Calculated properties

Formula	Symmetry	Case	Theory	Remark	Atomic spin population (Voronoi partitioning) [electrons]
4H-SiC	-	boron-boron pair (B_C–B_C), 4H polytype, charge +1, spin 1/2, on the quasi-cubic site of C and the quasi-cubic site of C, about C1 symmetry, nucleus: Si with 3 C at 1.88 to 1.89 Å and 1 B at 1.95 Å, 3.46 Å from the atom with the most spin	PBEsol on HSE06 geometries	probably depends on the cell's size	0.014
diamond cubic Si	-	zinc-hydrogen pair (Zn_Si–H_i), charge 0, spin 1/2, about C1 symmetry, nucleus: Si with 4 Si at 2.36 to 2.37 Å, 7.77 Å from the atom with the most spin	r2SCAN on HSE06 geometries	probably depends on the cell's size	0.024
monoclinic HfO2	P21/c	Ru on Hf's site, charge -3, spin 1/2, about C1 symmetry, nucleus: Ru with 4 O at 2.02 to 2.13 Å and 1 Hf at 2.67 Å, part of the defect and with the most spin	r2SCAN on HSE06 geometries	this charge is never the stable one	0.933